Computed values

the (100) tetragonal Ga$_2$S$_4$Sb surface (I4/m, tetragonal) (3.6 Å thick layer) was studied in PBEsol, where its density of states within about 0.2 eV of the Fermi level equals 0.600 states/eV per atom.
Within r2SCAN, a neutral vacancy on the Al sublattice (next to 4 Al, 4 Nb and 4 Ni) in tetragonal Al$_4$MoNbNi$_2$ (P$\bar{4}$m2, tetragonal) (32-atom simulation cell) is found to have a mean outward shift of the defect site's first shell of neighbours of -0.036 Å and a largest shift of a host atom of 0.212 Å.
Substitutional Zn on the Pt site (site 2 of 3) in tetragonal AlPt$_3$ (P4/mbm, tetragonal) (1 in every 24 substituted) was studied in r2SCAN, where its lattice constant a equals 5.453 Å, its lattice constant c equals 7.914 Å, its mean distance from the doped site to its 13 nearest neighbours equals 2.799 Å and its change in volume per atom equals -0.280 %.
Within r2SCAN+rVV10, the (100) surface of MnCr2TeO8 (Cmmm) (9.5 Å film) (remark: not the ground state) is found to have a work function of 5.9 eV.
Within HSE06, Na substituting for W in W (Im-3m) (1 in 32) is found to have a density of states within about 0.4 eV of the Fermi level of 0.323 states/eV per atom.
A neutral vacancy on the Mg sublattice (site 2 of 2) in rhombohedral HfMg$_2$O$_6$Sn (R3, rhombohedral) (40-atom simulation cell) was studied in PBEsol, where its net spin moment of the cell equals 2 μB and its largest spin moment on one atom equals 0.286 μB.
Within TM, cubic NTaTi$_3$ (Pm$\bar{3}$m, cubic) is found to have a density of states within about 0.4 eV of the Fermi level of 0.631 states/eV per atom.
Within r2SCAN, the (110) surface of PbPo (Fm-3m) (9.3 Å film) is found to have an ionization potential of 4.7 eV.
Within HSE06, BaCa3Au2O4Cl2 (Pm) is found to have a calculated band gap of 3.8 eV.
Within optB86b-vdW, a (010) film of Ga3PAs2 (about 10 Å thick ({10-10} on the underlying hexagonal axes), with Bi for the outermost As) (remark: doubtful) is found to have a work function of 3.7 eV.
Within HSE06, trigonal PdRh$_2$ (P$\bar{3}$m1, trigonal) is found to have a density of states within about 0.4 eV of the Fermi level of 1.095 states/eV per atom.
Within SevenNet-l3i5 (machine-learned potential), substitutional N on the O site in rhombohedral Ba$_3$BiNaO$_6$ (R$\bar{3}$c, rhombohedral) (1 in every 24 substituted) is found to have a substitution energy of 4.7 eV.
Within PET-OMAD-S (machine-learned potential), orthorhombic Ge$_8$MoTi$_2$Zr (C222, orthorhombic) is found to have an energy of formation of -0.5 eV per atom.
Within PBEsol, tetragonal In$_2$La$_3$Zn (P4/mmm, tetragonal) (remark: without LO-TO splitting) is found to have a top optical phonon of 119 cm⁻¹.
hexagonal CaInPt$_2$ (P6$_3$/mmc, hexagonal) was studied in r2SCAN-L, where its calculated band gap equals 0.0 eV.
the (110) tetragonal Ir$_5$Mo$_4$V surface (P4/mmm, tetragonal) (7.7 Å thick layer) was studied in r2SCAN, where its density of states within about 0.2 eV of the Fermi level equals 0.986 states/eV per atom.